rev-vdW-DF2//r2SCAN+rVV10 gives the reaction 2 Bi (top layer) → Bi2(g) + a dimer vacancy (desorption of a group V dimer) at the two atoms of one dimer (bare Bi and bare Bi) on clean Si(001)-2×1 with −3.0% in-plane biaxial strain (2.22 nm² cell) (remark: not checked against measurements; its electronic state is in doubt) a reaction energy ΔE_r to the isolated products of 4.39 eV.

r2SCAN+rVV10//rev-vdW-DF2 predicts that CHCHCCHCH* dissociation into CHCHC* and C2H2* on Mo(110) (remark: not checked against measurements) has a ΔE_rxn (species adsorbed separately) of -0.89 eV.

r2SCAN+rVV10//rev-vdW-DF2 gives the reaction Al(EtCp)Cl2* → Al(EtCp)Cl* + Cl* on Al/Ni-terminated NiAl(110) (remark: this method puts whole depositions too far uphill) a ΔE_rxn (species adsorbed separately) of 0.06 eV.

RPBE//r2SCAN+rVV10 predicts that the reaction C3H7ClSi* → C3H7* + ClSi* at a full inhibitor layer of trichloro(propyl)silane (bound by Si(nPr)Cl3 → SiC3H7Cl* + 2 Cl*; 1.3 per nm²) on bare Ru(0001) surface (1.57 nm² cell) (remark: r2SCAN+rVV10 missed its lab check on layers' densities and losses; the products may lie far above their lowest places) has an energy change of reaction, with the products still adsorbed of 0.32 eV.

optB88-vdW//rev-vdW-DF2 predicts that MoO2(NH)* rearrangement to MoO(OH)N* over Mo/N-terminated β-Mo2N(001) (remark: this method puts whole depositions too far uphill) has a ΔE_rxn (species adsorbed separately) of 0.40 eV.

r2SCAN+rVV10//rev-vdW-DF2 predicts that the reaction Ir(MeCp)(chd)* + O* → Ir(chd)* + cyclo[C(CH3)(O)CHCHCHCH]* on Ir(211) (chd: 1,3-cyclohexadiene) (remark: this method puts whole depositions too far uphill) has a ΔE_rxn (species adsorbed separately) of -0.54 eV.

optB88-vdW//r2SCAN+rVV10 predicts that the reaction O-H* + acetone → O-(acetone·H)* on methylated amorphous SiO2 (a model of SiOCH), with 2.8 Si-CH3 and 1.4 OH per nm² (1.45 nm² cell) (remark: not checked against measurements; one patch of a glass that a learned potential made; the slab may have a lower form) has a ΔE_rxn (separated reactants → adsorbed products) of -0.47 eV.

RPBE//rev-vdW-DF2 gives the reaction SiF* → F* + Si* on Ru/Si-terminated CsCl-type RuSi(110) (remark: not checked against measurements) a ΔE_rxn (species adsorbed separately) of 0.97 eV.